hybrid DFT (HSE06) run on YAgSe2 [P-421m], (001) surface, 12.8 Å film finished: ionization energy = 5.78 eV
DFT (r2SCAN) run on tetragonal HfZrAg [I4mm], (100)-oriented surface, film thickness 4.8 Å finished: E_surf = 1.91 J/m2
DFT-PBEsol run on tetragonal La5PSe4 [I4/mmm], (110)-oriented surface, film thickness 9.0 Å finished: density of states N(E) averaged over approximately E_F ± 0.2 eV = 0.453 states/eV per atom
GAM run on Ti4AlC2S [P-6m2], (11-20) surface, 7.8 Å film (remark: doubtful: it includes the strain energy of another functional's geometry) finished: E_surf = 2.26 J/m2
HSEsol run on trigonal SrYAu2Zn2 [P-3m1], (11-20)-oriented surface, film thickness 6.8 Å finished: work function φ = 3.36 eV
hybrid DFT (HSE06) run on rhombohedral VMoF6 [R-3], (10-10)-oriented surface, film thickness 4.5 Å finished: calculated band gap = 1.84 eV
DFT (r2SCAN) run on tetragonal TiZnBi [I4/mmm], (100)-oriented surface, film thickness 12.5 Å finished: density of states N(E) averaged over approximately E_F ± 0.2 eV = 0.739 states/eV per atom
GLLB-SC run on monoclinic Mg6STe3Se2 [C2/m] (remark: doubtful) finished: electron effective mass m* = 0.31 m0